First-principles data

* wurtzite GaN, gallium–nitrogen divacancy (VGa–VN), charge +2, spin 1, about Cs symmetry, nucleus: Ga with 4 N at 1.89 to 1.98 Å, 3.29 Å from the atom with the most spin, mean of 2 alike: HSE06 ⁶⁹Ga quadrupole coupling constant -20.9 MHz, nuclear quadrupole coupling asymmetry η 0.23, spin-up minus spin-down electron count in the atom's Voronoi cell -0.002 electrons, s-orbital spin population in the atom's PAW sphere -0.001 electrons, p contribution to the site's PAW-sphere spin magnetisation -0.001 electrons, d-orbital spin population in the atom's PAW sphere 0.001 electrons
* monoclinic Ga₂O₃, gallium vacancy (VGa), charge -2, spin 1/2, on the Ga site with 4 O at a mean 1.84 Å, about Cs symmetry, nucleus: Ga with 6 O at 1.92 to 2.05 Å, part of the defect, 3.64 Å from the atom with the most spin: PBEsol on HSE06 geometries (remark: the state is in doubt) ⁶⁹Ga quadrupole coupling constant 15.4 MHz, spin-up minus spin-down electron count in the atom's Voronoi cell -0.001 electrons
* GaInO₄Zn (P2/m), manganese atom occupying a gallium lattice site (MnGa), Ga and Zn ordered in rows, charge +1, spin 3/2, about Cs symmetry, nucleus: Ga with 5 O at 1.86 to 2.17 Å, 3.36 Å from the atom with the most spin, mean of 2 alike: DD-PBE0 on HSE06 geometries ⁶⁹Ga quadrupole coupling constant 10.7 MHz, spin-up minus spin-down electron count in the atom's Voronoi cell 0.007 electrons